[DFT-HSE06] ordered InSb0.5As0.5 (P-4m2), As 3d5/2 core level: XPS binding energy referenced to E_F = 40.05 eV
[DFT-HSE06] Hg4TeSeS2 (I-42m), Se 3d5/2 core level: XPS binding energy referenced to E_F = 52.57 eV
[DFT-HSE06] Ga4As3N (P-43m), Ga 2p3/2 core level: XPS binding energy referenced to E_F = 1113.73 eV